Simulation summary

B2 YbZn (Pm-3m), Al substituting for Zn, 1 in 16 / hybrid DFT (HSE06) / substitutional energy -0.06 eV
L12 Ni3Ge (Pm-3m, #221), Bi replacing Ge, 1 in 8 / optB86b-vdW (remark: doubtful: it includes the strain energy of another functional's geometry) / substitutional energy 1.98 eV
Ca5Al4 (C2/m, #12), Cd replacing Al (next to 1 Al), 1 in 16 / DFT-LDA / substitutional energy -0.22 eV
MgZr3N (Pm-3m), Bi substituting for Zr, 1 in 24 / r²SCAN+SOC / substitutional energy 3.24 eV
Zr2AuAl2 (C2/m, #12), Cd replacing Au, 1 in 6 / SevenNet-0 (machine-learned potential) / substitutional energy 1.36 eV
Nb2C (P-3m1, #164), Fe replacing Nb, 1 in 18 / DFT (PBEsol) / substitutional energy 1.58 eV
wolframite-type MgWO4, As replacing W, 1 in 8 / DFT-LDA (remark: doubtful: it includes the strain energy of another functional's geometry) / substitutional energy 6.95 eV
Ba2LaTaO6 (R-3, #148), Li replacing Ta, 1 in 4 / WC (remark: doubtful: it includes the strain energy of another functional's geometry) / substitutional energy 12.59 eV
MgRh4Zn2Ge (P4/mmm, #123), Au replacing Zn (site 2 of 2), 1 in 8 / SevenNet-0 (machine-learned potential) / substitutional energy 1.12 eV
B2 NiAl (Pm-3m, #221), Mn replacing Ni, 1 in 16 / DFT (PBEsol) / substitutional energy 1.04 eV
Ni3Ti-type TiPd3, Na replacing Ti (site 2 of 2), 1 in 12 / hybrid DFT (HSE06) / substitutional energy 1.39 eV
2H-SnS2 (P-3m1, #164), As replacing Sn, 1 in 9 / DFT-LDA (remark: doubtful: it includes the strain energy of another functional's geometry) / substitutional energy 1.61 eV
SrRuO3 (I4/mcm), Pd substituting for Ru, 1 in 8 / DFT (r2SCAN) (remark: doubtful) / substitutional energy 1.97 eV
Y3BiO6 (R-3), In substituting for Y, 1 in 12 / DFT-LDA (remark: doubtful: it includes the strain energy of another functional's geometry) / substitutional energy 5.62 eV
MgMo2Si2 (P4/mbm, #127), Ti replacing Mo, 1 in 12 / r²SCAN+SOC / substitutional energy -0.45 eV
Cu2ZnSnS4 (P-42c), In substituting for Sn, 1 in 4 / PET-MAD-S 1.6+D3(BJ) (machine-learned potential) / substitutional energy -0.63 eV
BaSrPtGe (R3m), Ga substituting for Ge, 1 in 7 / DFT (r2SCAN) / substitutional energy 0.23 eV
Y4Au3Zn (P4/mmm, #123), Sn replacing Zn, 1 in 4 / optB86b-vdW (remark: doubtful: it includes the strain energy of another functional's geometry) / substitutional energy -0.61 eV
MgZr3N4 (I4/mmm, #139), P replacing N (next to 2 Mg and 4 Zr), 1 in 20 / DFT (PBEsol) / substitutional energy 3.21 eV
rutile SnO2, Se replacing Sn, 1 in 8 / hybrid DFT (HSE06) / substitutional energy 4.83 eV
Ga2Al5P7 (R3m, #160), As replacing P (site 5 of 7), 1 in 21 / PET-OMat-S (machine-learned potential) / substitutional energy 0.33 eV
MgCd2HgS4 (I-42m, #121), Br replacing S, 1 in 16 / hybrid DFT (HSE06) / substitutional energy 0.94 eV
wolframite-type ScTaO4 (P2/c, #13), Al replacing Ta, 1 in 4 / r²SCAN+D3(BJ) / substitutional energy 5.58 eV
β-NaFeO2-type MgSiN2, Pt replacing Si, 1 in 8 / r²SCAN+rVV10 (remark: doubtful: it includes the strain energy of another functional's geometry) / substitutional energy 8.66 eV
Mn2Ga5 (P4/mbm, #127), Mo replacing Mn, 1 in 12 / MACE-MPA-0 (machine-learned potential) / substitutional energy 0.37 eV
Ti3WGe4Si4 (P2), Ta substituting for Ti (next to 6 Ge, 4 Si, 2 Ti and 2 W), 1 in 6 / r²SCAN+SOC (remark: doubtful: it includes the strain energy of another functional's geometry) / substitutional energy 0.74 eV
Ti8C5 (R-3m, #166), Mn replacing Ti (3-fold site), 1 in 16 / DFT (r2SCAN) / substitutional energy 1.19 eV
Y8Sb3PTe4 (R-3m), Bi substituting for Sb, 1 in 6 / SevenNet-0 (machine-learned potential) / substitutional energy 0.61 eV
Ba4PdZn3 (Pmm2), Hg substituting for Zn (site 3 of 3), 1 in 12 / AM05 (remark: doubtful: it includes the strain energy of another functional's geometry) / substitutional energy -1.02 eV
Y5Co2Pt (Fmmm, #69), Fe replacing Co, 1 in 8 / optPBE-vdW (remark: doubtful: it includes the strain energy of another functional's geometry) / substitutional energy 0.48 eV
CsBe2I5 (C2, #5), Te replacing I (site 1 of 3), 1 in 20 / WC (remark: doubtful: it includes the strain energy of another functional's geometry) / substitutional energy 2.12 eV
Sc2HfIn (P4/mmm), Lu substituting for Sc, 1 in 16 / DFT (r2SCAN) / substitutional energy 0.13 eV